{"formula": "trigonal HfTi2MoN4", "sg": "P-3m1", "case": "Hf_Ti (q = 0), 32-atom supercell, elemental reference states", "xc": "hybrid DFT (HSE06)", "remark": "doubtful: it includes the strain energy of another functional's geometry", "formation energy E_f [eV]": 0.42}
{"formula": "AuAg2SiSe4", "sg": "I-42m", "xc": "r2SCAN+SOC", "electronic DOS in a window of about ±0.2 eV centered on the Fermi energy [states/eV per atom]": 0.649}
{"formula": "Zn7S2Se5", "sg": "Cm", "case": "neutral Se vacancy (site 5 of 5), 42-atom cell", "xc": "DFT (r2SCAN)", "computed width of the largest electronic gap close to E_F [eV]": 1.798, "computed energy gap between occupied and unoccupied states [eV]": 1.798}
{"formula": "orthorhombic K2Ni4Te3Se", "sg": "Amm2", "xc": "DFT (r2SCAN)", "electronic DOS in a window of about ±0.4 eV centered on the Fermi energy [states/eV per atom]": 0.851}
{"formula": "monoclinic LiCa2RuO6", "sg": "P21/c", "case": "V_Li (q = 0), 40-atom supercell", "xc": "hybrid DFT (HSE06)", "electronic DOS in a window of about ±0.4 eV centered on the Fermi energy [states/eV per atom]": 0.091, "electron spin polarization in an energy window around E_F [%]": 90.07, "net magnetic moment of the simulation cell (spin only) [μ_B]": 3, "largest local spin magnetic moment μ_spin [μ_B]": 0.549}
{"formula": "(001) orthorhombic NbPtSi surface", "sg": "Pnma", "case": "film thickness 11.0 Å", "xc": "DFT (PBEsol)", "electronic DOS in a window of about ±0.2 eV centered on the Fermi energy [states/eV per atom]": 0.671}
{"formula": "monoclinic Pd3Au2AgSn6", "sg": "C2/m", "xc": "hybrid DFT (HSE06)", "electronic DOS in a window of about ±0.4 eV centered on the Fermi energy [states/eV per atom]": 0.295}
{"formula": "monoclinic Nb3WSeTe7", "sg": "Cm", "xc": "r2SCAN+rVV10", "electronic DOS in a window of about ±0.4 eV centered on the Fermi energy [states/eV per atom]": 0.600}
{"formula": "orthorhombic WMoRh2", "sg": "Pmm2", "case": "V_Rh (q = 0) (site 2 of 2), 32-atom supercell", "xc": "DFT (r2SCAN)", "electronic DOS in a window of about ±0.4 eV centered on the Fermi energy [states/eV per atom]": 0.777}
{"formula": "(010) monoclinic NaPSe3 surface", "sg": "C2/m", "case": "film thickness 7.7 Å", "xc": "DFT (r2SCAN)", "VBM depth below vacuum [eV]": 4.67}
{"formula": "(110) monoclinic Sn2Zr3Se8 surface", "sg": "C2/m", "case": "film thickness 13.3 Å", "xc": "DFT (r2SCAN)", "specific surface energy [J/m²]": 0.36}
{"formula": "(111) cubic UN2 surface", "sg": "Fm-3m", "case": "film thickness 15.1 Å", "xc": "DFT (r2SCAN)", "EA [eV]": 4.70}
{"formula": "(010) monoclinic Cu5Sb surface", "sg": "C2/m", "case": "film thickness 3.7 Å", "xc": "DFT (PBEsol)", "specific surface energy [J/m²]": 1.28}
{"formula": "tetragonal La2Pd3AlSi4", "sg": "P-4m2", "case": "La_Pd (q = 0) (5-fold site), 30-atom supercell", "xc": "r2SCAN+SOC", "electronic DOS in a window of about ±0.4 eV centered on the Fermi energy [states/eV per atom]": 0.384}
{"formula": "(11-20) hexagonal SrAu2Ga surface", "sg": "P63/mmc", "case": "film thickness 11.3 Å", "xc": "PET-OMAD-S (machine-learned potential)", "specific surface energy [J/m²]": 0.75}
{"formula": "orthorhombic TiGeO4", "sg": "P21212", "case": "Si_Ge, 1/8 substitution", "xc": "hybrid DFT (HSE06)", "remark": "doubtful: the cell isn't fully relaxed", "computed width of the largest electronic gap close to E_F [eV]": 3.816, "computed energy gap between occupied and unoccupied states [eV]": 3.816}
{"formula": "orthorhombic Cd4Zn4Se7Te", "sg": "Pmm2", "case": "V_Zn (q = 0) (site 1 of 4), 32-atom supercell, elemental reference states", "xc": "vdW-DF-cx", "remark": "doubtful: it includes the strain energy of another functional's geometry", "formation energy E_f [eV]": 2.78}
{"formula": "monoclinic K2Li3Br5", "sg": "C2/m", "xc": "DFT (PBEsol)", "remark": "without LO-TO splitting", "highest optical phonon frequency at Γ [cm^-1]": 353}
{"formula": "Pb3CdS4", "sg": "Pm-3m", "xc": "BLYP", "formation energy from the elements [eV per atom]": -0.61}
{"formula": "monoclinic Nb2Ni7", "sg": "C2/m", "xc": "optB88-vdW", "electronic DOS in a window of about ±0.4 eV centered on the Fermi energy [states/eV per atom]": 0.883}
{"formula": "tetragonal LaSn2Sb", "sg": "P4/mmm", "case": "Ge_Sb, 1/8 substitution", "xc": "HISS", "electronic DOS in a window of about ±0.4 eV centered on the Fermi energy [states/eV per atom]": 0.487}
{"formula": "tetragonal MgHg4STe4", "sg": "I-4m2", "xc": "PET-OMAD-S (machine-learned potential)", "remark": "without LO-TO splitting", "highest optical phonon frequency at Γ [cm^-1]": 265}
{"formula": "4Hb-TaS2", "sg": "P63/mmc", "case": "Sn substituting for Ta (site 2 of 2), 1 in 12", "xc": "r2SCAN+SOC", "remark": "doubtful: it includes the strain energy of another functional's geometry", "substitution energy [eV]": 4.36}
{"formula": "NbWCo10Pt2Al2", "sg": "Imm2", "xc": "DFT (r2SCAN)", "electronic DOS in a window of about ±0.4 eV centered on the Fermi energy [states/eV per atom]": 0.798, "electron spin polarization in an energy window around E_F [%]": -38.83, "largest local spin magnetic moment μ_spin [μ_B]": 1.632, "mixing energy relative to NbCo5PtAl and WCo5PtAl in the Amm2 structure [meV atom⁻¹]": 0.965}
{"formula": "MgZrPdCu", "sg": "F-43m", "xc": "DFT (LDA)", "remark": "doubtful: it includes the strain energy of another functional's geometry", "formation energy from the elements [eV per atom]": -0.42}
{"formula": "ScNi6P4", "sg": "P-6m2", "case": "neutral P vacancy (9-fold site), 33-atom cell, from the pure elements", "xc": "DFT (r2SCAN)", "formation energy E_f [eV]": 2.33}
{"formula": "HfRh6Si4", "sg": "P-6m2", "xc": "DFT (r2SCAN)", "a [Å]": 6.937, "lattice constant c [Å]": 3.695}
{"formula": "K2NiF4-type Ba2SnO4", "experiment": "a = 4.14, c = 13.295 Å (K2MgF4 type)", "xc": "DFT (r2SCAN)", "a [Å]": 4.159, "lattice constant c [Å]": 13.31}
{"formula": "(11-20) trigonal BaTaRhO6 surface", "sg": "P312", "case": "film thickness 7.9 Å", "xc": "DFT (PBEsol)", "specific surface energy [J/m²]": 0.63}
{"formula": "monoclinic CuAgZnSiS2Te2", "sg": "C2", "xc": "hybrid DFT (HSE06)", "volumetric mass density [g/cm^3]": 5.090, "⟨d_NN⟩ [Å]": 2.359, "a [Å]": 7.908, "cell length b [Å]": 11.66, "lattice constant c [Å]": 5.659, "interaxial angle β in the conventional cell [degrees]": 133.1}
{"formula": "(100) tetragonal PtAgCu2 surface", "sg": "I4/mmm", "case": "film thickness 4.0 Å", "xc": "EAM (force field)", "specific surface energy [J/m²]": 1.67}
{"formula": "(100) tetragonal Cs2Rb2OAt2 surface", "sg": "I4/mmm", "case": "film thickness 5.7 Å", "xc": "DFT (LDA)", "VBM depth below vacuum [eV]": 3.25}